Computed values

crystal, space group, system, functional, remark, result
Ag4Au4Se3S, Cm, -, r2SCAN, -, hole effective mass (harmonic mean over directions) 0.350 m_0; max. Γ phonon freq. (computed cell) 305.9 cm-1
CoNiPt₂Si₂, "R3m, no. 160", +0.75% isotropic strain within the (0001) plane, SevenNet-0 (machine-learned potential), doubtful: it relaxed to a cell whose proportions differ from the given one's by over 8%, mean atomic volume 14 Å³ per atom
Hf₃Se, "Cmcm, no. 63", -, LDA, doubtful: it includes the strain energy of another functional's geometry, E_f -0.6 eV atom⁻¹
Al₂CuPS₂, "I4̄m2, no. 119", -, PBEsol, -, lowest zone-center optical phonon frequency (negative if imaginary) 83.82 cm-1
BIn₂P₃, "I4̄m2, no. 119", -, r2SCAN, -, a-axis lattice constant 3.769 Å; lattice parameter c 17.23 Å; ρ 4.524 g cm⁻³; mean nearest-neighbor separation 2.317 Å; distance from boron to the closest atom in its first coordination shell 2.151 Å; longest B–neighbour distance in the first coordination sphere 2.151 Å
Li2ZnThTe4, P2/m, -, PBEsol, -, average electron effective mass 0.39 m_0
ordered In₀.₂₅Ga₀.₅Al₀.₂₅As, "Pmm2, no. 25", +0.8% isotropic strain within the (001) plane, HSE06, -, mean atomic volume 24 Å³ per atom
Ru₄TaTi₃, "P4/mmm, no. 123", -, HSE06, -, density of states within about 0.2 eV of the Fermi energy 0.225 states/eV per atom
AsPRh₃, "I2₁2₁2₁, no. 24", "ε_biax = +2.4% in the (100) plane, all other strains zero", r2SCAN, -, mean nearest-neighbor separation 2.393 Å; distance from phosphorus to the closest atom in its first coordination shell 2.344 Å; longest P–neighbour distance in the first coordination sphere 2.557 Å
AgRu₂, "P6₃/mmc, no. 194", -, PBEsol, -, ρλ along the c-axis 10.14 10⁻¹⁶ Ω m²
Y2Te3, Fddd, -, r2SCAN, -, mean atomic volume 35 Å³ per atom
ordered In₀.₆Al₀.₄As₀.₂Sb₀.₈, "R3m, no. 160", -, r2SCAN+D4, -, mean atomic volume 31 Å³ per atom